Computed values

Formula & System & Theory & Remark & Result \\
\hline
two H trapped at one O vacancy in amorphous In–Ga–O with an In:Ga cation ratio of 2:1 & site-averaged, E$_F$ at the CBM, relative to ½O$_2$ and ½H$_2$ & HISS & a learned potential made the glass; not checked against measurements & formation energy (charge +2) 3.24 eV; formation energy (charge 0) 4.21 eV \\
SiO adsorbed on Al/Co-terminated CoAl(110) & - & rev-vdW-DF2 & - & zero-point energy change on adsorption 0.04 eV; net Bader charge on the adsorbate -0.74 e; work function change on adsorption (one adsorbate per 0.91 nm²) -0.02 eV; highest harmonic wavenumber of the adsorbate 670 cm-1 \\
an isolated pair of neutral Cl and Ru atoms & lowest electronic state found, positive if the Ru end is positive & scalar-relativistic r2SCAN & - & dipole moment (0.25 Å apart) -0.23 D; dipole moment (0.3 Å apart) -0.41 D; dipole moment (0.35 Å apart) -1.30 D; dipole moment (0.4 Å apart) -0.95 D; dipole moment (0.45 Å apart) -0.91 D; dipole moment (0.5 Å apart) 0.64 D \\
a-SiCN:H with 39 at.% H (modeled as Si$_{36}$N$_{22}$C$_{28}$H$_{54}$) & reaction Si-H + NH3 → Si-NH2 + H2 of one molecule with one Si-H bond, at one 1.49 Å bond picked for a low product, with the attacked Si bonded to 1 H, 2 N and 1 C, and the leaving H to 1 Si & rev-vdW-DF2 on r2SCAN+rVV10 geometries & not checked against measurements; the glass is a bond-switching model & energy of the molecule beside the bond before it reacts (relative to the free gas and the empty glass) -0.24 eV \\
gas-phase reaction Ni(Me-amd)2 → Ni(CH3NC(CH3)NCH2) + HMe-amd & HMe-amd: N,N'-dimethylacetamidine, Me-amd: N,N'-dimethylacetamidinate & r2SCAN+rVV10//PBE0-D3(BJ) & not checked against measurements; a ground state's spin is unsure & reaction enthalpy at 298 K 274.2 kJ/mol \\
HfI4 adsorbed on TiN(111), with a full layer of NH in the places of the next N & coverage 1.08 per nm², intact & rev-vdW-DF2 & an idealized termination & shortest bond from adsorbate Hf to surface N 2.24 Å \\
reactant complex of the gas-phase ligand exchange Rh(acac)(cod) + Zn(C2H5)2 → Rh(C2H5)(cod) + Zn(C2H5)(acac) & singlet; acac: acetylacetonate, cod: 1,5-cyclooctadiene & ωB97X-D3(BJ) & - & Zn-O distance (bond that the reaction forms) 3.19 Å; Zn-O Mayer bond order (bond that the reaction forms) 0.00 \\
two-atom system of uncharged Ne and V in free space & lowest electronic state found, relative to the separated-atom limit & scalar-relativistic LDA & not checked against measurements & interaction energy (2.6 Å apart) -0.037 eV \\